DFT results

We ran mTASK on a neutral Au-on-Al antisite in MgScAu4Al2 in R-3m (32-atom cell) and found that its density of states N(E) averaged over approximately E$_F$ ± 0.4 eV is 0.343 states/eV per atom. We ran r2SCAN+rVV10 on a neutral Se vacancy (site 1 of 4) in orthorhombic Re1 Se8 Ta3 in No. 44 (24-atom cell) and found that its mean outward NN displacement Δr around the defect is -0.052 Å and its largest host-atom relaxation distance is 0.070 Å. When the (10-10) surface of MgYTl in P-62m (19.4 Å film) is calculated with vdW-DF-C09 (remark: doubtful: it includes the strain energy of another functional's geometry), the γ$_{surf}$ is 1.5 J/m². When a thin film exposing the (110) face of Hg1 Pt1 (about 8 Å thick, with Cd for the outermost Hg) is calculated with DFT (PBEsol), the density of states N(E) averaged over approximately E$_F$ ± 0.2 eV is 0.358 states/eV per atom.